NdAg3Te3 (11-26) (space group R-3) / r2SCAN+rVV10 / surface energy: 0.51 J m-2
TaW2B4 (space group Immm) / r2SCAN / volume per atom: 9.8 Å3/atom
Cs24Cr7MoO28 (space group P1) / r2SCAN+U / calculated VBM–CBM gap: 1.64 eV
Gd2Al3 (space group Fdd2), (301) surface / r2SCAN / surface energy: 1.27 J m-2
BaCrF5 (space group P2_12_12_1) / r2SCAN+rVV10 / G: 28 GPa / modulus of elasticity in tension: 74 GPa
Gd2MgIr2 (space group P4/mbm) / r2SCAN / theoretical density: 11.17 g/cc / formation energy ΔEcp relative to the most competing phases: 108 meV atom⁻¹ / cohesive energy: 5.43 eV atom⁻¹ / N(EF): 0.47 per eV per atom
ordered Zr1.5Ti0.5PbN (space group P3m1) / r2SCAN / elongation of the crystal's equilibrium form: 1.11 / flatness of the equilibrium crystal habit: 1 / largest {hkl} Wulff area fraction: 31 % / weighted surface energy of the Wulff shape: 1.28 J m-2 / energy of formation for a particle 5 nanometres in size: -0.903 eV atom⁻¹ / equilibrium crystal shape (ECS) sphericity Ψ: 0.95
TaV3C (space group Pnma) / PBEsol / theoretical density: 9.65 g/cc / formation energy ΔEcp relative to the most competing phases: 32 meV atom⁻¹ / N(EF): 0.54 per eV per atom
LaNi2GeSb (1 0 0) (space group P4/nmm), treated as non-magnetic / r2SCAN / electron work function: 4.00 eV
KSnTe2 (space group I4/mcm) / r2SCAN+rVV10 / G: 8 GPa / modulus of elasticity in tension: 22 GPa
ErAl2 (space group Fd-3m), (210) surface / r2SCAN / surface energy: 1.55 J m-2
BaRuB (space group P4/nmm) / r2SCAN / volume per atom: 25.8 Å3/atom
CaTi2N3 (space group P-3m1), (10-12) surface / r2SCAN / E_ads(H) from r2SCAN: -0.20 eV / ΔE_CH3* (r2SCAN): 0.79 eV / E_ads(H) − E_ads(CH3) (r²SCAN): -0.99 eV
indium gallium zinc oxide (space group R3m), S interstitial / the study of a defect in DD-RSH-CAM (with r2SCAN's lattice and size correction) / DD-RSH-CAM donor ionization energy: 1.11 eV / DD-RSH-CAM energy separation between the deepest defect level and the nearer of the VBM and CBM: 1.71 eV
CdZn2Se3 (space group Cc), Ag atom occupying a Zn lattice site / the study of a defect (r2SCAN+rVV10, against HSE06's band edges, with one trapped carrier's self-interaction removed) / defect formation energy (DFE) with EF at the center of the band gap, under defect-favoring growth conditions: 0.44 eV
Hf2RuOs (space group Fm-3m) / r2SCAN / formation energy: -0.82 eV atom⁻¹
Ba2ScO4 (space group I4/mmm) / r2SCAN / theoretical density: 5.48 g/cc / formation energy ΔEcp relative to the most competing phases: 57 meV atom⁻¹ / cohesive energy: 5.78 eV atom⁻¹ / N(EF): 0.62 per eV per atom
rock-salt HfC (space group Fm-3m), (310) surface / learned potential, on a structure that it relaxed and DFT didn't / adsorption energy of CO predicted by a machine-learned interatomic potential on its own optimized structure, with no DFT optimization: -2.39 eV
GdAgSe2 (space group R-3m) / r2SCAN / volume per atom: 24.5 Å3/atom
DyCoSn (space group Pnma) / r2SCAN+rVV10 / G: 51 GPa / modulus of elasticity in tension: 126 GPa
AlTi6GeN4 (space group P-6m2), treated as non-magnetic / r2SCAN / formation energy: -1.51 eV atom⁻¹
Ni5IrGa2 (space group Pbam) / r2SCAN / magnetic moment: 0.29 μB per atom
Ca5Ta4O15 (space group P-3c1) / r2SCAN / EST (hole): 0.90 eV / depth of the hole polaron level: 2.37 eV
Ni5Si2 (space group Cccm), Se interstitial / r2SCAN (remark: with one Si atom pushed out of its site, with the framework broken) / interstitial selenium binding energy: -1.93 eV
ErFeRu (space group Imma) / r2SCAN+rVV10 / formation energy: -0.29 eV atom⁻¹
YMg4Pd (space group Pmma), O interstitial / r2SCAN / interstitial oxygen binding energy: 5.26 eV / lattice volume expansion due to a single oxygen interstitial: 3.4 Å^3 / change in total magnetic moment of the cell on adding one O atom: 0.00 μB
MgAgSb (space group F-43m) / r2SCANh / theoretical density: 6.15 g/cc / formation energy ΔEcp relative to the most competing phases: 13 meV atom⁻¹
GdNi9In2 (space group P4/mbm) / r2SCAN / G: 69 GPa / modulus of elasticity in tension: 180 GPa
Nb2B3 (space group Cmcm), dilute Hf impurity / r2SCAN / Hf solution energy E_sol: -2.17 eV / enthalpy of dissolution per Hf atom at saturation: 0.10 eV / change in supercell volume due to one Hf atom: 1.8 Å^3
Ga(IO3)3 (space group P63) / HSE06 with spin-orbit coupling where it matters, over all directions / CBM effective mass: 1.32 m_0
MnFeAl4 (space group Cmmm), elements: metals / r2SCAN / energy cost of the most favourable interchange of two atoms of different species: -0.47 eV
TeS4O14 (1 1 -1) (space group P2_1/c) / r2SCAN+rVV10 / surface energy: 0.19 J m-2